GGA-PBEsol predicts that orthorhombic Ba1 O6 Sr1 Zr2 (space group Amm2) (uniaxial strain ∥ [001]: -0.5%) has a longest Sr bond length in the first coordination shell of 3.162 Å and a mean transverse strain ε_trans of 0.138 %.

DFT-LDA gives orthorhombic O6 Pb1 Sn1 Sr1 Ti1 (space group Pmm2) (biaxially strained by +3% in the (001) plane) a longest Sr bond length in the first coordination shell of 2.960 Å and an ε_zz (z normal to the (001) plane) of -2.273 %.

r²SCAN predicts that orthorhombic Ba2 O9 Sr1 Ti3 (space group Amm2) (uniaxial strain ∥ [100]: -1.5%) has a longest Sr bond length in the first coordination shell of 3.011 Å and a mean transverse strain ε_trans of 0.618 %.

r²SCAN gives orthorhombic As2 Ca2 O1 Sr2 (space group Cmm2) (biaxially strained by -2% in the (100) plane) a longest Sr bond length in the first coordination shell of 2.697 Å and an ε_zz (z normal to the (100) plane) of 1.204 %.

GGA-PBE gives BaSrTi2O6 (space group Cm) (-1.5% biaxial strain in the (001) plane) a longest Sr bond length in the first coordination shell of 2.941 Å and an ε_zz (z normal to the (001) plane) of 2.750 %.